r²SCAN-L gives Cs<sub>4</sub>BiAsSb<sub>4</sub> in Fmm2, #42 (remark: doubtful) an electron effective mass m* of 1.77 m₀.

LDA predicts that PbCd<sub>5</sub>Te<sub>2</sub>S<sub>4</sub> in P1, #1 has an electron effective mass m* of 0.23 m₀.

HLE17 predicts that Lu2TaNbO8 in I-4 has an electron effective mass m* of 4.30 m₀.

GGA-PBEsol gives Al<sub>5</sub>P<sub>3</sub>As<sub>2</sub> in I-4m2, #119 (remark: doubtful) an electron effective mass m* of 0.36 m₀.